DFT results

Compound, Case, Theory, Remark, Result
amorphous SiO2 with 4.1×10¹⁴ OH/cm², "reaction O-H* + RuCpEt(CO)2 → O-Ru(C5H5)(CO)2* + C2H6 (RuCpEt(CO)2 = dicarbonyl(cyclopentadienyl)(ethyl)ruthenium) at a full inhibitor layer of acetic acid (bound by AcOH + OH* → C2H3O2* + H2O; 3.4 per nm²), 1.45 nm² cell, gas at 10 Pa", transition-state theory on rev-vdW-DF2//r²SCAN+rVV10, not checked against measurements; a higher saddle may lie on the way; a spectator ligand has slipped on or left its metal; an unconfirmed saddle; one patch of a glass that a learned potential made; the separated products may be too high; the slab has a lower form; with estimated vibrations, "log10 of the net turnover frequency in s⁻¹ at 150 °C, neglecting competing reactions -32.7; log10 of the net turnover frequency in s⁻¹ at 250 °C, neglecting competing reactions -26.7; log10 of the net turnover frequency in s⁻¹ at 350 °C, neglecting competing reactions -22.6"
"W(110)-(2×1)-O (0.5 ML, threefold hollow sites)", "reaction [C6H6N]* + Ru(EtCp)2 → EtCp* + [C6H6N]Ru(EtCp) (Ru(EtCp)2 = bis(ethylcyclopentadienyl)ruthenium) at a full inhibitor layer of aniline (bound by aniline → C6H6N* + ½ H2; 3.5 per nm²), less one molecule per cell,, 1.70 nm² cell, gas at 10 Pa", transition-state theory on rev-vdW-DF2//r²SCAN+rVV10, "not checked against measurements; a lower path may exist; an inhibitor lifts off the surface, over an unknown barrier; from a constrained structure, not a true saddle; the final products' energy is unknown; with estimated vibrations", "log10 of the net turnover frequency in s⁻¹ at 150 °C, neglecting competing reactions -32.2; log10 of the net turnover frequency in s⁻¹ at 250 °C, neglecting competing reactions -26.3; log10 of the net turnover frequency in s⁻¹ at 350 °C, neglecting competing reactions -22.2"
clean TiN(100), "reaction Si2Cl6 → SiCl3* + SiCl3* at a full inhibitor layer of aniline (bound by aniline → C6H6N* + ½ H2; 4.5 per nm²), 1.78 nm² cell, gas at 10 Pa", transition-state theory on r²SCAN+rVV10, "not checked against measurements; a higher saddle may lie on the way; a product has no bond to the surface, and might desorb; its electronic state is in doubt; other bonds change too; the inhibitors move aside, over an unknown barrier; the product can fall back, so it assumes a further step that takes 1 s; with estimated vibrations", "log10 of the net turnover frequency in s⁻¹ at 250 °C, neglecting competing reactions -37.8; log10 of the net turnover frequency in s⁻¹ at 400 °C, neglecting competing reactions -32.5; log10 of the net turnover frequency in s⁻¹ at 550 °C, neglecting competing reactions -29.1"
amorphous HfO2 with 6.7×10¹⁴ OH/cm², "reaction O-H* + Hf(NMe2)4 → O-Hf(NMe2)3* + HNMe2 (Hf(NMe2)4 = tetrakis(dimethylamido)hafnium) at a full inhibitor layer of butyl(dimethylamino)dimethylsilane (bound by SiMe2(nBu)(NMe2) + H* → SiC6H15* + C2H7N; 2.5 per nm²), 1.19 nm² cell, gas at 10 Pa", transition-state theory on ωB97M-V//r²SCAN+rVV10, "not checked against measurements; a surface atom is drawn up, over an unknown barrier; an unconfirmed saddle; one patch of a glass that a learned potential made; the separated products may be too high; with estimated vibrations", "log10 of the net turnover frequency in s⁻¹ at 150 °C, neglecting competing reactions -27.8; log10 of the net turnover frequency in s⁻¹ at 250 °C, neglecting competing reactions -23.5; log10 of the net turnover frequency in s⁻¹ at 350 °C, neglecting competing reactions -20.6"
amorphous MoO3 with 4.1 OH/nm² (model of the native oxide on Mo), "reaction Ru(EtCp)2 → C14H17Ru* + H* (by C-H scission; Ru(EtCp)2 = bis(ethylcyclopentadienyl)ruthenium) at a full inhibitor layer of (dimethylamino)trimethylsilane (bound by SiMe3(NMe2) + H* → SiC3H9* + C2H7N; 2.7 per nm²), less one molecule per cell,, 1.46 nm² cell, gas at 10 Pa", transition-state theory on r²SCAN+rVV10, "not checked against measurements; a lower path may exist; a surface atom is drawn up, over an unknown barrier; from a constrained structure, not a true saddle; one patch of a glass that a learned potential made; the product can fall back, so it assumes a further step that takes 1 s; with estimated vibrations", "log10 of the net turnover frequency in s⁻¹ at 150 °C, neglecting competing reactions -11.9; log10 of the net turnover frequency in s⁻¹ at 250 °C, neglecting competing reactions -12.3; log10 of the net turnover frequency in s⁻¹ at 350 °C, neglecting competing reactions -12.5"
bare Mo(110), "reaction Mo(CO)6 → Mo(CO)5* + CO* at a full inhibitor layer of bis(dimethylamino)dimethylsilane (bound by SiMe2(NMe2)2 → SiC6H17N2* + ½ H2; 2.0 per nm²), 1.54 nm² cell, gas at 10 Pa", transition-state theory on r²SCAN+rVV10, "not checked against measurements; from a constrained structure, not a true saddle; the inhibitors move aside, over an unknown barrier; the top may be a constrained point on the way into the layer; with estimated vibrations", "log10 of the net turnover frequency in s⁻¹ at 150 °C, neglecting competing reactions -5.9; log10 of the net turnover frequency in s⁻¹ at 250 °C, neglecting competing reactions -5.4; log10 of the net turnover frequency in s⁻¹ at 350 °C, neglecting competing reactions -5.0"
bare (0001) face of ruthenium, "reaction [C3H4F3S]* + Ru(EtCp)2 → EtCp* + [C3H4F3S]Ru(EtCp) (Ru(EtCp)2 = bis(ethylcyclopentadienyl)ruthenium) at a full inhibitor layer of CF3C2H4SH (bound by CF3C2H4SH → C3H4SF3* + ½ H2; 5.7 per nm²), less one molecule per cell,, 1.57 nm² cell, gas at 10 Pa", transition-state theory on optB88-vdW//r²SCAN+rVV10, "not checked against measurements; an inhibitor lifts off the surface, over an unknown barrier; from a constrained structure, not a true saddle; includes a rearrangement of the surface; the final products' energy is unknown; the reference layer relaxed to a lower form; the top may be a constrained point on the way into the layer; with estimated vibrations", "log10 of the net turnover frequency in s⁻¹ at 150 °C, neglecting competing reactions -38.2; log10 of the net turnover frequency in s⁻¹ at 250 °C, neglecting competing reactions -31.2; log10 of the net turnover frequency in s⁻¹ at 350 °C, neglecting competing reactions -26.4"
bare (111) face of copper, "reaction Si2Cl6 → Si2Cl5* + Cl* at a full inhibitor layer of aniline (bound by aniline → C6H6N* + ½ H2; 5.4 per nm²), 1.48 nm² cell, gas at 10 Pa", transition-state theory on rev-vdW-DF2//r²SCAN+rVV10, "not checked against measurements; a surface atom is drawn up, over an unknown barrier; from a constrained structure, not a true saddle; its electronic state is in doubt; the final products' energy is unknown; with estimated vibrations", "log10 of the net turnover frequency in s⁻¹ at 250 °C, neglecting competing reactions -35.6; log10 of the net turnover frequency in s⁻¹ at 400 °C, neglecting competing reactions -27.7; log10 of the net turnover frequency in s⁻¹ at 550 °C, neglecting competing reactions -22.6"
"Si0.5Ge0.5(100) with OH on each dimer's Si and H on its Ge, on alternate sides of the row", "reaction MoF6 → MoF6* (in which the surface's Si-Ge bond parts), 1.22 nm² cell, gas at 10 Pa", transition-state theory on rev-vdW-DF2//r²SCAN+rVV10, this method missed its lab check on sticking probabilities; a spin crossing wasn't calculated; an electron probably moves on adsorption; its electronic state is in doubt; one random arrangement of the alloy; other bonds change too; the path was followed in a higher electronic state; with estimated vibrations, "log10 of the net turnover frequency in s⁻¹ at 150 °C, neglecting competing reactions 1.8; log10 of the net turnover frequency in s⁻¹ at 250 °C, neglecting competing reactions 1.2; log10 of the net turnover frequency in s⁻¹ at 350 °C, neglecting competing reactions -0.7; log10 of the net turnover frequency in s⁻¹ at 450 °C, neglecting competing reactions -2.3"
amorphous Al2O3 with 7.2×10¹⁴ OH/cm², "reaction O-H* + AlMe2(OiPr) → O-AlMe2* + iPrOH (AlMe2(OiPr) = isopropoxodimethylaluminium) at a full inhibitor layer of (dimethylamino)trimethylsilane (bound by SiMe3(NMe2) + H* → SiC3H9* + C2H7N; 2.7 per nm²), 1.11 nm² cell, gas at 10 Pa", transition-state theory on r²SCAN+rVV10, not checked against measurements; one patch of a glass that a learned potential made; the slab has a lower form; the top may be a constrained point on the way into the layer; with estimated vibrations, "log10 of the net turnover frequency in s⁻¹ at 150 °C, neglecting competing reactions -1.4; log10 of the net turnover frequency in s⁻¹ at 250 °C, neglecting competing reactions -2.0; log10 of the net turnover frequency in s⁻¹ at 350 °C, neglecting competing reactions -2.4"
"Si(100)-(2×1), with one H on each dimer atom, carrying the product of Si-H* + Ru(dmpd)2 → Si-Ru(dmpd)* + Hdmpd (with further changes of bonds)", "reaction RuH(dmpd)* + H2 → RuH2* + Hdmpd, 1.18 nm² cell, gas at 10 Pa", transition-state theory on HSE06-D3(BJ)//r²SCAN+rVV10, "not checked against measurements; a higher saddle may lie on the way; includes a rearrangement of the surface; other bonds change too; the precursor's own reaction is doubtful; the product can fall back, so it assumes a further step that takes 1 s", "log10 of the net turnover frequency in s⁻¹ at 150 °C, neglecting competing reactions -10.1; log10 of the net turnover frequency in s⁻¹ at 250 °C, neglecting competing reactions -6.5; log10 of the net turnover frequency in s⁻¹ at 350 °C, neglecting competing reactions -4.4; log10 of the net turnover frequency in s⁻¹ at 450 °C, neglecting competing reactions -3.0"
"AlN(0001), with NH2 on three in four of the top Al atoms and NH3 on the rest, carrying the product of Mo(cht)(CO)3 → Mo(cht)(CO)2* + CO", "reaction Mo(cht)(CO)2* + H2 → Mo(cht)(CO)(H2)* + CO, 1.00 nm² cell, gas at 10 Pa", transition-state theory on rev-vdW-DF2//r²SCAN+rVV10, not checked against measurements; the ligand could probably leave far faster unaided; the polar slab has an unscreened field; with estimated vibrations, "log10 of the net turnover frequency in s⁻¹ at 150 °C, neglecting competing reactions -20.2; log10 of the net turnover frequency in s⁻¹ at 250 °C, neglecting competing reactions -15.7; log10 of the net turnover frequency in s⁻¹ at 350 °C, neglecting competing reactions -12.6; log10 of the net turnover frequency in s⁻¹ at 450 °C, neglecting competing reactions -10.3"